Q: What does PBE give for Y7As3 (P63mc)?
A: The E_f is -0.90 eV per atom.

Q: What does r2SCAN give for SrPt3Ga2 (P6/mmm)?
A: The E_f is -0.95 eV per atom.

Task: estimate the r2SCAN+U result for CsFeMo2O8 (C2/m).
Answer: E_f -2.00 eV per atom

Q: What does r2SCAN+rVV10 give for TlIrTeCl2 (Pnma)?
A: The E_f is -0.78 eV per atom.

Q: What does r2SCAN give for Rh2InPb2 (P63/mmc)?
A: The E_f is -0.11 eV per atom.

Q: What does r2SCAN+rVV10 give for CsLiCr2As2 (P4/nmm)?
A: The E_f is -0.41 eV per atom.

Q: What does r2SCAN+U give for FeCrO4 (P2/c)?
A: The E_f is -1.56 eV per atom.

Q: What does r2SCAN give for YZnSb2 (P4/nmm) (no spin)?
A: The E_f is -0.57 eV per atom.